formula & space group & theory & remark & net magnetization [μB per atom] \\
\hline
Ca$_{2}$YNbO$_{6}$ & P2$_{1}$/c, monoclinic & r2SCAN meta-GGA & - & 0.0 \\
Li$_{3}$LaBi$_{2}$ & P-3m1, trigonal & r2SCAN meta-GGA & - & 0.0 \\
Cs2PbO3 & Cmcm & HSE06 hybrid DFT & - & 0.0 \\
Ce$_{3}$SnN & Pm-3m, cubic & r2SCAN meta-GGA & the magnetic order is undecided & 0.0 \\
Cs$_{2}$AgLuCl$_{6}$ & Fm-3m, cubic & r2SCAN+rVV10 & - & 0.0 \\
wurtzite-stannite copper magnesium tin sulfide & - & r2SCAN meta-GGA & - & 0.0 \\
Ca2SbI & R-3m & r2SCAN+rVV10 & - & 0.0 \\
Sc$_{5}$Pt$_{9}$Si$_{7}$ & P-6, hexagonal & r2SCAN meta-GGA & - & 0.0 \\
Cs$_{2}$KLuI$_{6}$ & Fm-3m, cubic & r2SCAN+rVV10 & - & 0.0 \\
Hg$_{3}$BeTe$_{4}$ & P-43m, cubic & r2SCAN+rVV10 & - & 0.0 \\
MgZrF6 & Fm-3m & DFT (PBEsol) & - & 0.0 \\
hcp Mg & P63/mmc & r2SCAN meta-GGA & - & 0.0 \\
Ba2ScSbO6 & Fm-3m & r2SCAN meta-GGA & - & 0.0 \\
K$_{2}$AgTaS$_{4}$ & Fddd, orthorhombic & r2SCAN+rVV10 & - & 0.0 \\
YCuSe$_{2}$ & P3m1, trigonal & r2SCAN meta-GGA & - & 0.0 \\
K$_{4}$BeBi$_{2}$ & R-3m, rhombohedral & r2SCAN+rVV10 & - & 0.0 \\